compound; method; remark; Ea relative to separately adsorbed reactants [eV]
elementary step CHCCCHCHO* + O* → CHCCCHCO* + OH* on Ir(100); rev-vdW-DF2; this method missed its lab check; 1.10